Calculated properties

When the transition state of the gas-phase reaction MoCp2 + Si(OH)(NH2)3 → MoH(OSi(NH2)3)Cp2 (singlet path; second reactant: a molecular model of a silanol on nitride; surface modeled: silicon nitride) is calculated with ωB97X-D3(BJ), the length of the breaking H–O bond is 1.26 angstrom, the order of the breaking hydrogen-oxygen bond from Mayer analysis is 0.36, the r_Mo–H (forming bond) is 1.77 angstrom, the Mayer bond order of the incipient Mo···H bond is 0.47, the r_Mo–O (forming bond) is 2.19 angstrom and the Mayer bond order of the incipient Mo···O bond is 0.28.
We ran optB86b-vdW on r2SCAN geometries on palladium interstitial migration in Ta in Im-3m, no. 229 (remark: not checked against measurements; activation energies built on it missed their lab check) and found that its activation energy for migration in three dimensions is 0.15 eV.
We ran rev-vdW-DF2 on the band of the bend of NH bonded to Hf and Si (one mode per cell) at the reacting site after the step N-H* + N-Hf(NH2)3* → (N)2Hf(NH2)2* + NH3 (earlier: HfCl4 binds at N-H and loses Cl as HCl, then NH3 replaces the grafted group's Cl with NH2, releasing HCl (three times)) on β-Si3N4(0001) surface terminated with 6.0 NH2 and 6.0 NH per nm² (A_cell = 1.5 nm²) (remark: such values missed their lab check in r2SCAN+rVV10; the product may have lower forms) and found that its band position (harmonic approximation) is 1018 cm^-1.
When the gas-phase ligand exchange GeH4 + Al(CH3)2Cl → GeH3Cl + AlH(CH3)2 is calculated with transition-state theory with Eckart tunneling on PW6B95-D3(BJ)//ωB97X-D3(BJ) (remark: not checked against measurements), the log10 of the high-pressure-limit rate constant (cm³ molecule⁻¹ s⁻¹) at 100 °C is -26.9, the log10 of the high-pressure-limit rate constant (cm³ molecule⁻¹ s⁻¹) at 200 °C is -24.0, the log10 of the high-pressure-limit rate constant (cm³ molecule⁻¹ s⁻¹) at 300 °C is -22.1 and the log10 of the high-pressure-limit rate constant (cm³ molecule⁻¹ s⁻¹) at 400 °C is -20.7.
When the reaction Hf(N(CH3)2)2(Cp)* → Hf(N(CH3)2)2* + (Cp)* on Hf/N-terminated HfN(100) is calculated with harmonic transition-state theory on r2SCAN+rVV10//rev-vdW-DF2 (remark: the same calculation in rev-vdW-DF2 missed its lab check on barriers; the barrier may be too low, as DFT didn't follow the whole path; a much lower path may exist; DFT didn't follow the whole path), the log10 k_fwd (s⁻¹) at 200 °C is 1.5, the log10 k_fwd (s⁻¹) at 300 °C is 3.6, the log10 k_fwd (s⁻¹) at 400 °C is 5.0 and the common logarithm of the rate constant of the back reaction in s⁻¹ per site, at 300 °C and unit coverages is 1.9.
We ran ωB97X-V on the transition state of the gas-phase ligand exchange Mo(N(CH3)2)4 + Si2H6 → MoH(N(CH3)2)3 + CH3N(CH3)SiH2SiH3 (S = 1 pathway, step 2 of 2) and found that its imaginary frequency ν‡ (absolute value) is 146 cm^-1, its d(Mo–Si) of the additional bond between the reactants is 2.95 angstrom, its Mo-Si Mayer bond order (extra bond between the reactants) is 0.19, its q_Hirshfeld (first reactant fragment) is 0.23 e and its total spin population on the atoms of the first reactant is 1.94.
When SiO2 in P42/mnm, no. 136 (rutile-type structure, uniaxial tension along [100], other stresses relaxed) is calculated with HSE06 on r2SCAN geometries (remark: the same calculation in r2SCAN missed its lab check; in r2SCAN an instability sets in before the peak), the ideal tensile strength estimated at the r2SCAN peak strain is 35.7 GPa.
When the aqueous cleavage of the Si-Si bond of SiH(OH)-SiH2 in the ring SiH(OH)(SiH2)5 (a cluster model of amorphous silicon) by water (direct mechanism in pure water, no adduct, 3 extra explicit H2O) is calculated with ωB97M-V/SMD//B3LYP-D4 (remark: this method missed its lab check), the Gibbs energy of activation at 25 °C taken as the largest increase from the reactants or any preceding minimum is 88.5 kJ mol⁻¹ and the log10 of the Eyring rate constant per bond (s⁻¹) in pure water at 25 °C is -2.7.
We ran HISS on an unsaturated bond on a Si atom bonded to three O atoms, close to the interface of SiO2 on Si0.75Ge0.25(001) strained to match Si (3.6 Å into the amorphous SiO2 from interface 2, total charge 0, reaction: Si-H + NH3 → Si-NH2 + H2) (remark: one path at one site in one model; an end point may not be fully relaxed; not checked against measurements) and found that its TS energy vs. isolated neutral passivated site + NH3(g) is 1.73 eV.
We ran one-shot HSE06 on r2SCAN+rVV10 orbitals and geometries on a free-standing rutile (P42/mnm) GeO2(101) slab with 6 cation layers (2×1 (46 Å²), 1×[O ⟶ 2 Cl] on each face) (remark: not checked against measurements; the k-mesh can miss a band edge) and found that its bulk-referenced EA on the higher-vacuum-level side of the slab is 5.55 eV and its bulk-referenced electron affinity (lower-vacuum-level side) is 5.50 eV.
When vanadium (V, which isn't a vacancy) on Si's site in Si2N2O in Cmc21 (charge -2, spin 3/2, about C1 symmetry, nucleus: Si with 1 O at 1.64 Å and 3 N at 1.65 to 1.76 Å, 3.28 Å from the atom with the most spin) is calculated with r2SCAN on HSE06 geometries (remark: the isotropic part lacks core polarization), the Fermi-contact hyperfine coupling a for silicon-29 is -18.0 MHz and the anisotropic ²⁹Si hyperfine constant b (A∥ = a + 2b) is -0.67 MHz.
We ran RPBE-D3(0) on r2SCAN+rVV10 geometries on one HCl molecule on free-standing graphene with a six-atom pore (one ring) (in the physisorbed state) (remark: the molecule can also react with the sheet) and found that its largest absolute site moment pointing against the main moment, in its PAW sphere is 0.52 μB and its largest per-atom magnetic moment, absolute size within its PAW sphere is 0.52 μB.
We ran rev-vdW-DF2 on an ordered monolayer of the thiol C12H26S (R-SH → RS* + ½ H2, R = dodecyl) on clean TiC(100) surface (4.29 molecules/nm², 2 per cell) (remark: this kind of calculation missed its lab check; such changes were mostly too negative) and found that its work function change upon coating is -0.82 eV.
When vanadium substituting for silicon paired with fluorine substituting for carbon in 4H-SiC (4H polytype, charge +3, spin 1/2, on the quasi-cubic site of C and the quasi-cubic site of Si, about C1 symmetry, nucleus: F with 1 Si at 1.82 Å, part of the defect, 2.82 Å from the atom with the most spin) is calculated with PBEsol on HSE06 geometries, the integrated spin magnetization in the atom's Voronoi volume is 0.009 electrons.
When the etch step *Ru + *Br → RuBr(g) (the Ru is an adatom, and takes Br from the terrace) on Ru(10-10) with 1.1×10¹⁴ cm⁻² Br adsorbed on the terrace (A = 0.92 nm² per surface cell) is calculated with rev-vdW-DF2//r2SCAN+rVV10 (remark: not checked against measurements; another form of the site takes a further ligand with no barrier; its electronic state is in doubt; r2SCAN+rVV10's magnetism here may be an artefact; the open-shell product is less sure), the maximum energy climb along the path through desorption, from any state to a later one is 6.78 eV.
When [La(C2H3O2)(OH)(H2O)7]⁺(aq) (capped square antiprismatic, singlet, ligand bound by 1 carboxyl O; ligand, in any protonation state: acetate) is calculated with ωB97M-V/SMD//B3LYP-D4 with 12 explicit outer waters, the net intrinsic atomic orbital charge of the outer-sphere water molecules is 0.12 e.
When a surface O atom (bonded to H and Al, and to Hf of the adsorbate; donating an H bond to O; 0.6 Å below the adsorbate-free surface's top heavy atom) beside intact adsorbed Hf(MeCp)2Me(OMe) on OH-terminated amorphous Al2O3 (7.2 OH nm⁻²) (0.45 nm⁻² coverage) is calculated with HSE06 ΔSCF on r2SCAN+rVV10 geometries (remark: its lab check passed, but had no case like this; one small patch, and a learned potential made the glass; the surface is metastable, as it has a lower form; a bond of the surface opens), the binding energy E_b of the oxygen 1s level with respect to the vacuum level of the surface without adsorbates (calibrated to one measured line) is 536.37 eV and the O 1s chemical shift referenced to the substrate's own O 1s line is 0.37 eV.
When Mg/Hf co-substituted wurtzite AlN with cation-site fractions of 16.7% Mg and 16.7% Hf ((0001) film, +2% biaxial strain, one Al32Mg8Hf8N48 SQS, lowest-barrier unconstrained switching path found, 48 f.u.) is calculated with r2SCAN+rVV10 (remark: not checked against measurements), the energy barrier to polarisation reversal, ΔE_b is 53.3 meV per formula unit.
We ran optB88-vdW//rev-vdW-DF2 on the splitting of surface-bound Si2H6 into surface-bound SiH3SiH2 and H on the Ni/Si-terminated (111) face of NiSi already carrying 6.9 adsorbed chlorine atoms per square nanometer (lateral cell area: 1.16 nm²) (remark: the same calculation in rev-vdW-DF2 missed its lab check on clean surfaces' barriers; the layer rearranges into a higher form than its reference, and a lower one may exist; the surface itself rearranges) and found that its transition-state energy relative to the separately adsorbed products is 0.66 eV.
When the recoil ejection of HfF from the surface of rearranged form of bare monoclinic HfO2(001), then modified (O replaced by 2 F: 0.9 per nm²) (kick along the outward normal to the group HfF as a whole with ligands that it shared with its neighbours, which has 5 Hf-O and 1 F-Hf bonds to the surface and whose Hf lies 1.20 Å below the highest atom, 1.06 nm² cell at 0 K) is calculated with r²SCAN, the mean length of its Hf-O bonds to the surface before the kick is 2.09 angstrom, the fluorine–hafnium bond length to the surface before the kick is 2.06 angstrom, the Hf–F distance inside the group before the recoil kick is 2.28 angstrom, the net Bader charge on the group before the kick is 1.84 e, the Bader charge on the kicked Hf atom before the kick is 2.61 e and the pre-recoil average Bader net charge of the hafnium atoms bonded to it is 2.60 e.
When Se on O's site in bixbyite In2O3 in Ia-3 (net spin 1 μB at charge +3 and 0 μB at charge +2, in a metastable form at charge +2) is calculated with HSE (remark: it has rearranged away from the named sites; one charge is never the lowest (negative U); such energies were too low in their lab check), the vertical transition energy for radiative electron capture, initial charge state +3 is 0.20 eV and the Franck-Condon photoionization energy for electron release from charge +2 is 2.55 eV.
When Cr migration by the vacancy mechanism in TiSi2 in Cmcm (on Ti's site, paired with a vacancy of Ti, axes a < c < b) is calculated with optB86b-vdW on r2SCAN geometries, the magnetic moment of Cr at the transition state is 0.93 μB.
We ran LAK on r2SCAN geometries on a Zn atom (bonded to 4 O; 2.82 Å from the defect) at an O vacancy holding two H (charge 0; as one H on metal and a hydroxyl; the missing O was bonded to 3 In; nearest metals In at 2.0 Å, In at 2.2 Å, In at 2.3 Å, Zn at 3.0 Å and In at 3.2 Å) in amorphous-phase InGaZnO4 (remark: such values missed their lab check; a learned potential made the glass; includes a lasting rearrangement of the glass) and found that its electric quadrupole interaction constant C_Q(⁶⁷Zn) is 24.0 MHz.
We ran binary-encounter-Bethe (BEB) theory on G0W0 levels//ωB97X-D3(BJ) on gaseous GeF4(OMe2) (name: (dimethyl ether)tetrafluorogermanium) (remark: not checked against measurements) and found that its total electron-impact ionization cross section Q_ion(200 eV) is 12.6 Å², its total electron-impact ionization cross section Q_ion(500 eV) is 8.04 Å² and its total electron-impact ionization cross section Q_ion(1000 eV) is 5.04 Å².